Computed values

With DFT (LDA), we obtain for trigonal IrCo (P3̄m1, no. 164) an electronic density of states near the Fermi level (within about 0.2 eV) of 1.023 states/eV per atom, an average v_F of 3.779 10⁵ m/s, a spin polarization near E_F of 1.20 % and a maximum site-projected spin moment of 1.480 μB.
With hybrid DFT (HSE06), we obtain for a (112̄0) slab of rhombohedral cadmium cyanamide (R3̄m, no. 166) (thickness t = 8.8 Å) a calculated lowest direct band-gap energy E_dir of 3.342 eV.
Calculations on Se at the N position (SeN) in orthorhombic AgCNS (Pnnm, no. 58) (doped with 12.5% selenium) with hybrid DFT (HSE06) yield an a-axis length of 7.376 Å, a cell length b of 11.75 Å, a c lattice constant of 4.224 Å, a mean nearest-neighbor distance d_NN of the dopant site of 1.753 Å and a relative change in mean atomic volume of 3.652 %.
Calculations on a (010) slab of orthorhombic Ag₃AuS₂ (Ibam, no. 72) (thickness t = 19.0 Å) with DFT (r2SCAN) yield an E_surf of 0.27 J/m².
Calculations on Ta at the Nb position (TaNb) in Heusler NbNi₂Ga (1 out of 8) with DFT (r2SCAN) yield an electronic density of states near the Fermi level (within about 0.4 eV) of 0.603 states/eV per atom.
Calculations on Os substituting for Fe (site 3 of 5) in Fe10O11 (P-1) (1 in 20) with SOGGA11 (remark: not the ground state) yield an electronic density of states near the Fermi level (within about 0.4 eV) of 0.693 states/eV per atom, a spin polarization near E_F of -48.83 %, a cell spin magnetic moment of 79.53 μB and a maximum site-projected spin moment of 3.745 μB.
With DFT (r2SCAN), we obtain for Pt substituting for Ag in Ru6IrAg (P4/mmm) (1 in 4) an electronic density of states near the Fermi level (within about 0.4 eV) of 1.092 states/eV per atom.
Calculations on Sc at the Cd position (ScCd) in chalcopyrite cadmium tin phosphide (1 out of 8) with DFT (r2SCAN) (remark: doubtful) yield a cell spin magnetic moment of 0.407 μB and a maximum site-projected spin moment of 0.126 μB.
Calculations on Al substituting for Ge in SrRu2Ge2 (I4/mmm) (1 in 10) with DFT (LDA) yield an electronic density of states near the Fermi level (within about 0.4 eV) of 0.543 states/eV per atom.
With DFT (r2SCAN), we obtain for the (11-20) surface of MgAu2ZnAl (P3m1) (4.4 Å film) an E_surf of 0.93 J/m².
Calculations on Mn at the Fe position (MnFe) in tetragonal Nb₂Fe (I4/mcm, no. 140) (1 out of 8) with MS-PBEl (remark: doubtful: it includes the strain energy of another functional's geometry) yield a substitutional energy of 0.39 eV.
Calculations on monoclinic GeBiSbTe₄ (Pm, no. 6) with DFT (LDA) (remark: doubtful: the gap is so narrow that the bands may be inverted) yield a m_h* (harmonic average over directions) of 0.397 mₑ.
Calculations on monoclinic BaCaAu₂In₂ (C2/m, no. 12) with DFT (PBEsol) yield a cell volume per atom of 26.5 Å³/atom.
Calculations on a neutral Po vacancy (site 2 of 2) in Cs3PoSe (P-6) (30-atom cell) with DFT (PBEsol) (remark: doubtful: the moment doesn't fit the electron count, so bands are partly filled on this k-mesh) yield a cell spin magnetic moment of 0.936 μB and a maximum site-projected spin moment of 0.015 μB.
With DFT (r2SCAN), we obtain for Cu at the Co position (CuCo) (site 2 of 3) in tetragonal Y₂FeCo₃Si₄ (P4̄m2, no. 115) (1 out of 12) a substitutional energy of 0.82 eV.
With PBEsol+SOC, we obtain for orthorhombic Zr₃Sc₃Sn₂ (Fmmm, no. 69) an electronic density of states near the Fermi level (within about 0.4 eV) of 1.266 states/eV per atom.
Calculations on a (100) slab of monoclinic CuNiO₂ (C2/m, no. 12) (thickness t = 4.8 Å) with TASK yield a net magnetization of 0.64 Bohr magnetons per atom.
With DFT (PBEsol), we obtain for a neutral interstitial N atom (Nᵢ) in tetragonal Mg₃La₄Ag (P4/mmm, no. 123) (32 atoms/cell) a maximum host-atom displacement of 0.260 Å.
With HSE12s, we obtain for a (101) slab of tetragonal Sr₂Ag (I4/mcm, no. 140) (thickness t = 15.8 Å) an electron work function of 2.56 eV.
With DFT (PBEsol), we obtain for Y2Pd6PS7 (Cm) (close pair) (remark: doubtful) an energy of the pair relative to the two isolated defects of -0.034 eV.
With MGGAC, we obtain for a (110) slab of cubic ScAuZnAl (F4̄3m, no. 216) (thickness t = 9.1 Å) an electron work function of 4.23 eV.
With DFT (r2SCAN), we obtain for a (110) slab of orthorhombic Mg₂Zn₃Ga₄ (Fmmm, no. 69) (thickness t = 4.4 Å) (remark: doubtful: the cells may differ in a second way, such as a distortion that only some of them made, so their differences needn't come from the stated change) an electronic density of states near the Fermi level (within about 0.2 eV) of 0.260 states/eV per atom.
Calculations on monoclinic SnPt₂STe₂Se₃ (Cm, no. 8) with r2SCAN+D3(BJ) (remark: doubtful: the cell and its end members may not have kept one structure) yield an energy of mixing ΔE_mix (reference states: SnPt₂SSe₅ and SnPt₂STe₅, both in space group Cm) of 1.556 meV/atom.
With DFT (LDA), we obtain for the (110) surface of TiRuIrAl (F-43m) (10.7 Å film) (remark: doubtful: it includes the strain energy of another functional's geometry) an E_surf of 2.95 J/m².